{"formula": "(10-10) MoTaSi surface", "sg": "P-62m", "case": "6.0 Å thick film", "xc": "HSE06", "mean density of states in a window of roughly ±0.2 eV centred on EF [states/eV per atom]": 0.487}
{"formula": "(010) CdPb2Se2Te surface", "sg": "Immm", "case": "12.1 Å thick film", "xc": "HSE06", "calculated electronic band gap [eV]": 0.8}
{"formula": "(110) CoMn2Cr surface", "sg": "P4/mmm", "case": "8.1 Å thick film", "xc": "r2SCAN", "remark": "doubtful", "magnetic moment per atom [Bohr magnetons per atom]": 1.3}
{"formula": "PtHf3S8", "case": "isolated sheet", "xc": "LDA", "ionization energy [eV]": 6.3}
{"formula": "M'-type yttrium tantalate", "case": "point defect Pb_Y, 1/4 substitution", "xc": "HSE06", "remark": "doubtful: it includes the strain energy of another functional's geometry", "substitution energy E_sub [eV]": 8.7}
{"formula": "VTiHf4N4", "sg": "Cm", "xc": "BEEF-vdW", "volume [Å³/atom]": 13}
{"formula": "Hf2CuNaSe5", "sg": "P21/m", "xc": "HSE06", "calculated largest Eg near the Fermi energy [eV]": 1.296, "calculated HOMO-LUMO gap [eV]": 1.296}
{"formula": "PdFeOTe", "sg": "P4/nmm", "case": "(100) surface, 5.8 Å film", "xc": "LDA+SOC", "magnetic moment per atom [Bohr magnetons per atom]": 0.8}
{"formula": "dihafnium nitride", "sg": "P-3m1", "xc": "r2SCAN", "enthalpy of formation [eV per atom]": -1.4}
{"formula": "(100) CuNi2Mn surface", "sg": "I4/mmm", "case": "5.4 Å thick film", "xc": "r2SCAN", "magnetic moment per atom [Bohr magnetons per atom]": 1.3}
{"formula": "2H-CuAlO2", "sg": "P63/mmc", "case": "Ag substituting for Al, 1 in 8", "xc": "PBEsol", "remark": "doubtful", "total spin moment ms of the cell [Bohr magnetons]": 0.120, "largest on-site spin moment [Bohr magnetons]": 0.038}
{"formula": "Pd2SrSi2", "case": "thin film exposing the (100) face, ~8 Å thick, outermost Pd replaced by Zn", "xc": "HSE06", "mean density of states in a window of roughly ±0.2 eV centred on EF [states/eV per atom]": 0.270}
{"formula": "cobalt(III) chloride", "sg": "R-3", "xc": "LDA", "remark": "doubtful", "effective mass of electrons [m_e]": 3.83}
{"formula": "Cr2W3MoNb2N4", "sg": "I4mm", "xc": "r2SCAN", "enthalpy of formation [eV per atom]": -0.6}
{"formula": "(110) L10 NiCo surface", "sg": "P4/mmm", "case": "8.6 Å thick film", "xc": "PBEsol", "magnetic moment per atom [Bohr magnetons per atom]": 1.2}
{"formula": "TiZrS4", "sg": "C2/m", "case": "point defect Se_S (next to 2 Ti and 1 Zr), 1/24 substitution", "xc": "rVV10", "calculated largest Eg near the Fermi energy [eV]": 0.267, "calculated HOMO-LUMO gap [eV]": 0.267}
{"formula": "La2RuNi3Si4", "sg": "P-4m2", "case": "Cu substituting for Ni (4-fold site), 8.33% Cu", "xc": "r2SCAN+rVV10", "mean density of states in a window of roughly ±0.4 eV centred on EF [states/eV per atom]": 0.475}
{"formula": "(11-20) Al2AgPtTi2 surface", "sg": "P-6m2", "case": "6.6 Å thick film", "xc": "PBEsol", "mean density of states in a window of roughly ±0.2 eV centred on EF [states/eV per atom]": 1.005}
{"formula": "MnBi2ZnO6", "sg": "R3", "case": "neutral point defect V_Bi (site 2 of 2), supercell size: 30 atoms, reference: pure elements", "xc": "HSE06", "defect formation enthalpy ΔHf [eV]": 6.1}
{"formula": "(11-20) Zr2NaAsTe2 surface", "sg": "R-3m", "case": "5.9 Å thick film", "xc": "PBEsol", "mean density of states in a window of roughly ±0.2 eV centred on EF [states/eV per atom]": 0.355}
{"formula": "(001) NbTl2CsTe4 surface", "sg": "I-42m", "case": "9.0 Å thick film", "xc": "LDA", "calculated direct band gap [eV]": 1.758}
{"formula": "Cu10ZrSr", "sg": "Pmmm", "xc": "BEEF-vdW", "mean density of states in a window of roughly ±0.4 eV centred on EF [states/eV per atom]": 0.545}
{"formula": "Sn6CuLa2", "sg": "Amm2", "xc": "r2SCAN+SOC", "volume [Å³/atom]": 27}
{"formula": "SnGe3Si", "sg": "Cm", "case": "point defect P_Ge (site 1 of 6), 1/18 substitution", "xc": "r2SCAN", "lattice parameter a [angstrom]": 13.54, "lattice constant b [angstrom]": 4.140, "c-axis lattice parameter [angstrom]": 10.01, "avg. dopant–NN distance (4 neighbors) [angstrom]": 2.504, "volume change per atom [%]": -0.103}
{"formula": "Co8Nb5Ta3", "sg": "Cm", "xc": "r2SCAN+rVV10", "remark": "doubtful: it includes the strain energy of another functional's geometry", "enthalpy of formation [eV per atom]": -0.1}
{"formula": "Sn5In", "case": "thin film exposing the (010) face, ~14 Å thick ({110} of the parent tetragonal lattice), outermost Sn replaced by Pb", "xc": "PBEsol", "mean nearest-neighbor separation [angstrom]": 3.192, "thickness between the outermost atoms [angstrom]": 12.13, "substituent–host NN distance in the slab [angstrom]": 3.172}
{"formula": "Ag2Au4La", "sg": "I4/mmm", "case": "point defect Pb_Ag, 25% Pb doping", "xc": "r2SCAN", "mean density of states in a window of roughly ±0.4 eV centred on EF [states/eV per atom]": 0.392}
{"formula": "Nb4SiBi2", "case": "(100) film, about 10 Å thick (on the ordered crystal's own axes), with Ta for the outermost Nb", "xc": "SOGGA", "mean density of states in a window of roughly ±0.2 eV centred on EF [states/eV per atom]": 0.652}
{"formula": "Sc2Cu4Ni2Ge", "sg": "C2/m", "xc": "SevenNet-0 (machine-learned potential)", "G_Hill [GPa]": 29.28, "E_VRH [GPa]": 81.07, "Γ-point frequency of the computational cell's topmost phonon branch [cm-1]": 329.0, "excess enthalpy over a mechanical mixture of C2/m Sc2Ni6Ge and C2/m Sc2Cu6Ge [meV/atom]": -26.19, "ν_VRH": 0.385, "longitudinal sound velocity vl (polycrystalline) [km/s]": 4.730}
{"formula": "Cu2Y2Te", "sg": "P-6m2", "xc": "HISS", "mean density of states in a window of roughly ±0.4 eV centred on EF [states/eV per atom]": 0.454}
{"formula": "PuB12", "sg": "Fm-3m", "xc": "HSE06", "calculated electronic band gap [eV]": 0.0}
{"formula": "Bi2AgPtO6", "sg": "R3", "case": "neutral point defect H_i, 30-atom supercell", "xc": "HSEsol", "remark": "doubtful: the average over energy may be far from the value at the Fermi level itself, and can even change the other way", "mean density of states in a window of roughly ±0.4 eV centred on EF [states/eV per atom]": 0.234}